Calculated properties

otherwise H-covered Si(001)-2×1, reaction InCl3(g) → InCl2* + Cl* (dissociative adsorption) at the two atoms of one dimer (bare Si and bare Si), 2.36 nm² cell
functional: r²SCAN+rVV10
change in the cell's outward dipole (with the products adsorbed, from the surface before the step): -0.76 e Å